amorphous SiO2 with 4.1 OH per nm², loss peak (mostly the rock of CH3 bonded to N) in the infrared difference spectrum (after less before, reacting groups only, field normal to the surface, 20 cm-1 line width) of the step (O)2Hf(NEtMe)2* + H2O → (O)2Hf(NEtMe)(OH)* + HNEtMe (earlier: Hf(NEtMe)4 binds at O-H and loses NEtMe as HNEtMe, then the grafted group loses NEtMe as HNEtMe to another O-H), 1.5 nm² cell by r²SCAN+rVV10 (remark: such values missed their lab check in r2SCAN+rVV10; one small patch, and a learned potential made the glass; the product may have lower forms) => ω_harm 1237 cm⁻¹